{"compound": "polar o-phase (Pca21) Hf0.5Zr0.5O2 (010) film with 6 layers of metal ions and vacuum on both sides", "system": "polar axis c, Hf and Zr in alternate planes, 2×1 cell, bare, doped with 1 Ti for Hf per 53 Å² cell, dopants in the outermost cation layer", "method": "r2SCAN+rVV10", "remark": "not checked against measurements", "solution energy E_sol referenced to rutile-phase TiO2 and monoclinic HfO2 [eV per Ti]": -0.628, "dopant-induced shift in the vacuum-level step ΔE_vac (dopant side minus far side) [eV]": -0.18}
{"compound": "polar o-phase (Pca21) ZrO2 (111) film with 6 layers of metal ions and vacuum on both sides", "system": "polar axis c, with 1 × (OH⁻ added on the positive face and H⁺ added on the negative face), doped with 1 Ti for Zr per 46 Å² cell, dopants in the outermost cation layer at the polarization's positive face", "method": "r2SCAN+rVV10", "remark": "not checked against measurements", "solution energy E_sol referenced to rutile-phase TiO2 and monoclinic ZrO2 [eV per Ti]": 0.097}